Simulation summary

formula, space group, functional, remark, energy of mixing from Ca6GeO8 and Sr6GeO8 in the Fm-3m structure [meV/atom]
Ca₄Sr₂GeO₈, I4/mmm, HSE06 hybrid DFT, doubtful: it includes the strain energy of another functional's geometry, 35.40